## 1T-HfTe2 (P-3m1)
HSE06+D3(BJ) results
density of states within about 0.4 eV of the Fermi level: 0.189 states/eV per atom

## Sc4PdAg3 (P4/mmm)
r2SCAN meta-GGA results
volume: 19.4 Å³ per atom

## MgCuZn2Se4 (I-42m)
PET-OMAD-S (machine-learned potential) results
energy of formation: -0.60 eV per atom

## Sr2CaAl (P4mm)
r2SCAN meta-GGA results
resistivity times mean free path, ρλ (in the basal plane): 21.07 10⁻¹⁶ Ω m²
resistivity times mean free path, ρλ (along c): 15.02 10⁻¹⁶ Ω m²

## MnAlTe (F-43m), cell parameters taken from MnRhTe
TM results
net moment: 1.02 μB per atom

## Rb4I3BrF4 (Amm2), uniaxial strain ∥ [001]: +0.5%
WC results
calculated band gap: 1.35 eV

## Ta2Zr2Ru (I4/mmm)
MACE-MPA-0 (machine-learned potential) results
lowest optical phonon at the zone centre (negative if imaginary): 70.22 cm⁻¹

## C2BiO3 (C2/m), -2.4% biaxial strain in the (100) plane
HSE06+D3 results
calculated band gap: 3.46 eV

## NbF4 (I4/mmm), uniaxial strain ∥ [100]: +2%
rVV10 results
remark: without LO-TO splitting
top optical phonon: 598 cm⁻¹

## ZnZrIrNi (F-43m)
HSE06 hybrid DFT results
lowest optical phonon at the zone centre (negative if imaginary): 134.7 cm⁻¹

## Hf6PtAl2 (P-62m), (11-20) biaxial strain, ε∥ = -3%, ε⊥ = 0
DFT (PBEsol) results
density of states within about 0.2 eV of the Fermi level: 0.833 states/eV per atom
energy relative to the unstrained cell: 35.47 meV/atom
mean in-plane stress, positive in tension: -10.21 GPa

## Cd3Mg3S5Te (P3m1)
r2SCAN+D4 results
mean electron mass: 0.21 electron masses

## PtPd6Ag (Fm-3m)
DFT (PBEsol) results
resistivity at 300 K: 9.7 μΩ cm

## Ti3C2 (C2/m)
SCAN results
density of states within about 0.2 eV of the Fermi level: 0.404 states/eV per atom

## FeCoNi2 (P4/mmm), (001) biaxial strain, ε∥ = +2%, ε⊥ = 0
HSE06 hybrid DFT results
lowest optical phonon at the zone centre (negative if imaginary): 186.8 cm⁻¹

## Ag2PbZrS2Se2 (C2)
PET-MAD-S 1.6 (machine-learned potential) results
energy of formation: -0.75 eV per atom

## Cs2Cd2SnTe4 (C2/m)
DFT (PBEsol) results
lowest optical phonon at the zone centre (negative if imaginary): 35.34 cm⁻¹
mean electronic relative permittivity: 8.287
long-wavelength refractive index (mean over directions): 2.879

## Mg2La3Zn (Cmmm)
HISS results
density of states within about 0.2 eV of the Fermi level: 0.877 states/eV per atom

## Cd3HgZn3Se7 (R3m), on the lattice of Cd3HgZn3S7
r2SCAN meta-GGA results
mean distance to the nearest neighbour: 2.427 Å
mean distance from the Se site to its 4 nearest neighbours: 2.464 Å

## CoNiCu2 (I-4m2)
EAM (force field) results
elastic constant C44: 102.9 GPa
Poisson's ratio (Hill average): 0.298
longitudinal speed of sound in a polycrystal: 5.145 km/s
transverse speed of sound in a polycrystal: 2.760 km/s
elastic Debye temperature: 408.0 K

## Hf4PbGe (I422)
DFT (PBEsol) results
volume: 20.7 Å³ per atom

## Mg2Zr2Ga (I4/mmm)
r2SCAN meta-GGA results
density of states within about 0.2 eV of the Fermi level: 0.606 states/eV per atom

## Cu3Ge (Pm-3m)
rVV10 results
density of states within about 0.2 eV of the Fermi level: 0.323 states/eV per atom
mean Fermi velocity: 9.691 10⁵ m/s

## KLa2NbO6 (C2/m), +1% biaxial strain in the (001) plane
rev-vdW-DF2 results
calculated band gap: 3.76 eV

## Cs2CaCl2I2 (I4/mmm)
r2SCAN meta-GGA results
calculated band gap: 4.96 eV

## Mg2CdO3 (P4_2/mmc)
r2SCAN meta-GGA results
lowest optical phonon at the zone centre (negative if imaginary): 36.71 cm⁻¹
mean lattice thermal conductivity at 300 K: 7.778 W/(m K)
lattice thermal conductivity across the c axis at 300 K: 7.629 W/(m K)
lattice thermal conductivity along the c axis at 300 K: 8.075 W/(m K)
mean lattice thermal conductivity at 300 K with a single isotope of each element: 8.024 W/(m K)

## BaAu2Sn2 (P2_1/m)
LDA (VWN) results
calculated band gap: 0.00 eV

## Ba2CaGeTe4 (P2/m)
rSCAN results
hole mass (harmonic mean over directions): 0.491 m_e

## SrMgBiH (P4/nmm)
HSE06 hybrid DFT results
energy of formation: -0.69 eV per atom

## Au4Ag2ZnCd (I4/mmm), uniaxial strain ∥ [110]: +3%
HSE06 hybrid DFT results
lowest optical phonon at the zone centre (negative if imaginary): 51.96 cm⁻¹

## SrSbPO6 (P312)
DFT (PBEsol) results
energy of formation: -2.21 eV per atom

## Bi2O2Se (Immm), cell parameters taken from Bi2O2S
DFT (PBEsol) results
highest zone-centre vibration of the computed cell: 520.7 cm⁻¹